Simulation summary

surface-fluorinated β-Ga2O3(010), 11.6 F nm⁻², top Ga atom (originally bonded to 3 F and 2 O) carrying 1 PMe3, 1.37 nm² surface cell | r2SCAN+rVV10 (remark: the surface is metastable, as it has a lower form) | Ga Bader charge 1.80 e | summed ligand Bader charge 0.53 e | outward displacement of the Ga atom 0.19 angstrom | shortest bond distance from the Ga atom to the surface 1.87 angstrom | number of surface bonds retained by the Ga atom 4